Calculated properties

binary-encounter-Bethe (BEB) theory on Hartree-Fock orbitals with an ωB97M-V threshold run on gaseous PMe2(OiPr), name: isopropoxydimethylphosphine (remark: not checked against measurements) finished: total ionization cross section at an incident electron energy of 70 eV = 18.4 Å², total ionization cross section at an incident electron energy of 100 eV = 18.0 Å², total ionization cross section at an incident electron energy of 200 eV = 14.3 Å², total ionization cross section at an incident electron energy of 500 eV = 8.36 Å², total ionization cross section at an incident electron energy of 1000 eV = 5.07 Å²
B3LYP-D4/C-PCM run on B-O cleavage by aqueous HF2⁻ etchant in a B(OH)2-OSi(OH)3 cluster model of BSG (borosilicate glass), explicit solvation by 6 further H2O, 1 mol dm⁻³ etchant, by an associative mechanism (remark: this method missed its lab check) finished: Gibbs energy change at 25 °C on going from the structure at the foot of the ωB97M-V barrier to the one at its top = 17.3 kJ mol⁻¹
LAK on r2SCAN geometries run on amorphous indium gallium zinc oxide with an atomic ratio of In:Ga:Zn = 2:3:1, O atom (bonded to 2 Ga and 1 Zn at 1.83 to 2.03 Å), quenched sample no. 3, free of defects (remark: such values missed their lab check; a learned potential made the glass) finished: NQCC C_Q for ¹⁷O = 5.36 MHz
RPBE run on near-interface Ga dangling bond backed by three N, SiO2 on the polar faces of Al0.25Ga0.75N, 0.6 Å into the Al0.25Ga0.75N from interface 1, the metal face, (0001), of Al0.25Ga0.75N against SiO2, total charge 0, reaction: among the atoms of Ga• + HF, a step that breaks F-H and forms Al-F and O-H (remark: one path at one site in one model; an end point may not be fully relaxed; not checked against measurements) finished: ΔEIS vs. DB⁰ + HF(g) = -0.13 eV